Formula & Space group & System & Method & Result \\
\hline
Li₂TaNbO₆ & R3̄ & +2.4% (0001) biaxial strain & PBE0@PBE & computed smallest direct gap 5.363 eV \\
RbKCd₂F₆ & Fm3̄m & - & vdW-DF2 & lowest optical phonon at the zone centre (negative if imaginary) -96.12 cm⁻¹ \\